Simulation summary

* RbYTlInI6 (R3): MS-PBEl hole conductivity effective mass (directional harmonic mean) 1.452 m_0
* HgZnS2 (Pmc21): vdW-DF-C09 hole conductivity effective mass (directional harmonic mean) 0.243 m_0, isotropic shear modulus μ (Hill approximation) 17.67 GPa, Hill Young's modulus EH 48.81 GPa, Poisson's ratio (Voigt–Reuss–Hill average) 0.381, speed of sound (longitudinal, polycrystalline) 3.894 km/s